Q: What does DFT-r2SCAN give for hcp Ru Σ7 (0001) twist grain boundary containing In (substituting for Ru 1.1 Å from the boundary plane, one solute atom per 1.33 nm²) (remark: this method missed its lab check)?
A: The segregation energy relative to a substitutional site in bulk Ru (negative = favorable segregation) is -0.73 eV.